{"formula": "Ir3AuSn4", "sg": "P21/c", "xc": "r2SCAN", "V/N [Å^3/atom]": 20.1}